formula & case & theory & remark & result \\
\hline
clean (110) surface of tungsten & reaction MoCl5 → MoCl5* (between the inhibitors) at a full inhibitor layer of ethanol (bound by EtOH → C2H5O* + ½ H2; 6.7 per nm²), 1.48 nm² periodic slab model & r2SCAN+rVV10 & not checked against measurements; the inhibitors move aside, over an unknown barrier; the top may be a constrained point on the way into the layer & apparent activation energy relative to the separated reactants -0.39 eV \\
a-Si3N4 with 4.3 NH2/nm² and 4.3 NH/nm² & reaction [C6H5S]* + Mo(CO)6 → [C6H5S]Mo(CO)5* + CO at a full inhibitor layer of benzenethiol (bound by PhSH + NH2* → C6H5S* + NH3; 3.4 per nm²), 1.16 nm² periodic slab model & rev-vdW-DF2//r2SCAN+rVV10 & not checked against measurements; an unconfirmed saddle; its edge-sharing tetrahedra may be unusually reactive; one patch of a glass that a learned potential made; the slab has a lower form & apparent activation energy relative to the separated reactants 2.43 eV; activation energy E_a referenced to the adsorbed state 2.80 eV \\
non-crystalline SiO2 with 4.1 surface OH groups per square nanometer & reaction O-H* + HfCp(OMe)3 → O-Hf(C5H5)(OMe)2* + MeOH (HfCp(OMe)3 = (cyclopentadienyl)trimethoxohafnium) at a full inhibitor layer of acetic acid (bound by AcOH + OH* → C2H3O2* + H2O; 3.4 per nm²), less one molecule per cell,, 1.45 nm² periodic slab model & r2SCAN+rVV10 & not checked against measurements; one patch of a glass that a learned potential made; the slab has a lower form & apparent activation energy relative to the separated reactants -0.62 eV; activation energy E_a referenced to the adsorbed state 0.54 eV; change in transition-state energy on inhibition, inhibited minus uninhibited, most favourable site on each surface 0.52 eV; reaction energy to the adsorbed products, relative to the separated reactants -1.26 eV; ΔE, separated reactants → separated products -0.68 eV \\
clean (0001) surface of ruthenium & reaction [C2H3O2]* + Hf(NMe2)4 → NMe2* + [C2H3O2]Hf(NMe2)3* (Hf(NMe2)4 = tetrakis(dimethylamido)hafnium) at a full inhibitor layer of acetic acid (bound by AcOH → C2H3O2* + ½ H2; 7.6 per nm²), 1.57 nm² periodic slab model & r2SCAN+rVV10 & not checked against measurements; from a constrained structure, not a true saddle & apparent activation energy relative to the separated reactants 4.17 eV; activation energy E_a referenced to the adsorbed state 4.75 eV \\
non-crystalline HfO2 with 6.7 surface OH groups per square nanometer & reaction O-H* + HfCl4 → O-HfCl3* + HCl at a full inhibitor layer of hexanethiol (bound by HexSH + OH* → C6H13S* + H2O; 4.2 per nm²), less one molecule per cell,, 1.19 nm² periodic slab model & HSE06-D3(BJ)//r2SCAN+rVV10 & not checked against measurements; a higher saddle may lie on the way; an unconfirmed saddle; one patch of a glass that a learned potential made & apparent activation energy relative to the separated reactants -1.43 eV; activation energy E_a referenced to the adsorbed state 0.76 eV; change in transition-state energy on inhibition, inhibited minus uninhibited, most favourable site on each surface 0.34 eV \\
amorphous Al2O3 with 7.2 OH per nm² & reaction O-H* + Ru(tmm)(CO)3 → O-Ru(CO)3(tmm·H)* (Ru(tmm)(CO)3 = tricarbonyl(trimethylenemethane)ruthenium) at a full inhibitor layer of ethanol (bound by EtOH + OH* → C2H5O* + H2O; 5.4 per nm²), 1.11 nm² cell & optB88-vdW//r2SCAN+rVV10 & not checked against measurements; from a constrained structure, not a true saddle; one patch of a glass that a learned potential made; the slab has a lower form & apparent activation energy relative to the separated reactants 3.97 eV; activation energy E_a referenced to the adsorbed state 4.72 eV; change in transition-state energy on inhibition, inhibited minus uninhibited, most favourable site on each surface 3.58 eV \\